{"formula": "V2Se", "sg": "P4/nmm, #129", "case": "substitutional iodine on the selenium site (I_Se), 1 in 8", "xc": "PET-MAD-S 1.6 (machine-learned potential)", "remark": "doubtful: it includes the strain energy of another functional's geometry", "ΔE_sub [eV]": 1.57}
{"formula": "thortveitite-type Sc2Si2O7", "case": "substitutional bismuth on the silicon site (Bi_Si), 1 in 8", "xc": "MACE-MPA-0+D3(BJ) (machine-learned potential)", "ΔE_sub [eV]": 7.44}
{"formula": "Pb4SSe3", "sg": "Cmmm", "case": "Te substituting for Se (site 1 of 2), 1 in 12", "xc": "r2SCAN+rVV10+SOC", "remark": "doubtful: it includes the strain energy of another functional's geometry", "ΔE_sub [eV]": 0.54}
{"formula": "CoCu7", "sg": "P2/m", "case": "Au substituting for Cu (site 4 of 5), 1 in 28", "xc": "PET-OMat-S (machine-learned potential)", "ΔE_sub [eV]": 0.05}
{"formula": "RuCo2CuAl4", "sg": "P4/mmm, #123", "case": "substitutional gallium on the cobalt site (Ga_Co) (site 1 of 2), 1 in 8", "xc": "DFT (PBEsol)", "ΔE_sub [eV]": 1.64}
{"formula": "Pd6Ge2Sb", "sg": "P31m, #157", "case": "substitutional gallium on the antimony site (Ga_Sb), 1 in 6", "xc": "r2SCAN meta-GGA", "remark": "doubtful", "ΔE_sub [eV]": -1.06}
{"formula": "FeCo3Si4", "sg": "R3, #146", "case": "substitutional gallium on the silicon site (Ga_Si) (next to 6 Co, 1 Fe and 6 Si), 1 in 16", "xc": "DFT (PBEsol)", "ΔE_sub [eV]": 0.93}
{"formula": "Ti2As", "sg": "Pnma, #62", "case": "substitutional gallium on the arsenic site (Ga_As), 1 in 8", "xc": "HSE06 hybrid DFT", "ΔE_sub [eV]": 2.16}
{"formula": "La2ScZn3Ga4", "sg": "C222", "case": "Sn substituting for Zn (4-fold site), 1 in 9", "xc": "r2SCAN meta-GGA", "ΔE_sub [eV]": -0.48}
{"formula": "Ti5In6", "sg": "C2/m, #12", "case": "substitutional tantalum on the titanium site (Ta_Ti) (site 2 of 3), 1 in 15", "xc": "rev-vdW-DF2", "remark": "doubtful: it includes the strain energy of another functional's geometry", "ΔE_sub [eV]": 1.23}
{"formula": "Cu6ZnO8", "sg": "Fm-3m, #225", "case": "substitutional magnesium on the zinc site (Mg_Zn), 1 in 4", "xc": "r2SCAN meta-GGA", "ΔE_sub [eV]": -3.01}
{"formula": "BaCdOSe", "sg": "P6_3mc, #186", "case": "substitutional indium on the cadmium site (In_Cd), 1 in 8", "xc": "SevenNet-l3i5+D3(BJ) (machine-learned potential)", "ΔE_sub [eV]": -0.12}
{"formula": "HfCoGe2", "sg": "P4/nmm, #129", "case": "substitutional titanium on the hafnium site (Ti_Hf), 1 in 8", "xc": "HSE06 hybrid DFT", "ΔE_sub [eV]": 0.49}
{"formula": "Ti4VGa3", "sg": "I4/mmm, #139", "case": "substitutional aluminum on the gallium site (Al_Ga) (8-fold site), 1 in 12", "xc": "HSE06 hybrid DFT", "remark": "doubtful: it includes the strain energy of another functional's geometry", "ΔE_sub [eV]": 0.13}
{"formula": "zinc blende InAs", "case": "substitutional sulfur on the arsenic site (S_As), 1 in 16", "xc": "DFT (PBEsol)", "remark": "doubtful", "ΔE_sub [eV]": -0.39}
{"formula": "TiV5W2", "sg": "I4/mmm", "case": "Sc substituting for Ti, 1 in 4", "xc": "rev-vdW-DF2", "remark": "doubtful: it includes the strain energy of another functional's geometry", "ΔE_sub [eV]": 1.01}
{"formula": "NbAu2", "sg": "P6/mmm, #191", "case": "substitutional cadmium on the gold site (Cd_Au), 1 in 18", "xc": "HSE06 hybrid DFT", "ΔE_sub [eV]": 0.57}
{"formula": "Cu2MnGaSe4", "sg": "I-42m, #121", "case": "substitutional germanium on the gallium site (Ge_Ga), 1 in 4", "xc": "DFT (PBEsol)", "ΔE_sub [eV]": 0.78}
{"formula": "LaSc3Al8", "sg": "Cm, #8", "case": "substitutional hafnium on the scandium site (Hf_Sc) (next to 12 Al, 3 La and 1 Sc), 1 in 9", "xc": "DFT (PBEsol)", "ΔE_sub [eV]": 0.42}
{"formula": "ZrNbW4", "sg": "F-43m, #216", "case": "substitutional tantalum on the zirconium site (Ta_Zr), 1 in 4", "xc": "rev-vdW-DF2", "remark": "doubtful: it includes the strain energy of another functional's geometry", "ΔE_sub [eV]": 0.71}
{"formula": "MgZr3", "sg": "P4/mmm", "case": "Nb substituting for Zr (next to 12 Zr), 1 in 27", "xc": "r2SCAN meta-GGA", "ΔE_sub [eV]": 0.46}
{"formula": "Sc2Ir5P2", "sg": "P4/mmm, #123", "case": "substitutional silver on the iridium site (Ag_Ir) (14-fold site), 1 in 20", "xc": "r2SCAN+SOC", "remark": "doubtful: it includes the strain energy of another functional's geometry", "ΔE_sub [eV]": 0.54}
{"formula": "SrSnTeO6", "sg": "P312, #149", "case": "substitutional niobium on the tin site (Nb_Sn), 1 in 6", "xc": "r2SCAN+rVV10", "ΔE_sub [eV]": -2.46}
{"formula": "Cs3BP2", "sg": "C2/c, #15", "case": "substitutional tin on the phosphorus site (Sn_P), 1 in 8", "xc": "DFT (PBEsol)", "ΔE_sub [eV]": 2.17}